First-principles data

| formula | symmetry | case | method | E$_f$ [eV/atom] | experiment |
|---|---|---|---|---|---|
| CdTa$_2$O$_6$ | Cmc2$_1$ | - | r2SCAN | -2.7 | - |
| trirutile-type NiTa$_2$O$_6$ | - | - | r2SCAN | -2.7 | - |
| Na4PdAuH4 | P4/mmm | - | r2SCAN | -0.3 | - |
| cubic perovskite RbSnBr$_3$ | Pm-3m | - | r2SCAN+rVV10 | -1.3 | - |
| Na$_2$Li$_4$MgBeAl$_2$S$_8$ | P1 | NSP calculation | r2SCANh | -1.4 | - |
| MoMn$_3$B$_4$ | Pm | - | r2SCAN | -0.5 | - |
| Rb2NaScSb2 | P-4m2, No. 115 | - | r2SCAN | -0.8 | - |
| BaPb3Br4F4 | P4mm | - | r2SCAN+rVV10 | -2.3 | - |
| ZrBr$_3$ | P6$_3$/mcm | - | r2SCAN+rVV10 | -1.6 | formation enthalpy = -636 kJ/mol (hexagonal, 298 K) |
| LiV4O5 | P-1 | - | r2SCAN+U | -2.3 | - |
| CdInGaTe$_4$ | I-4 | - | r2SCAN+rVV10 | -0.5 | - |
| ZrTiB$_4$ | P6/mmm | - | r2SCAN | -1.1 | - |